{"formula": "ditellurium iodide", "sg": "No. 62", "xc": "r2SCAN+rVV10 shifted to the HSE06 gap", "refractive index at 589 nm (along a)": 3.54, "refractive index at 589 nm (along b)": 6.38, "refractive index at 589 nm (along c)": 5.42}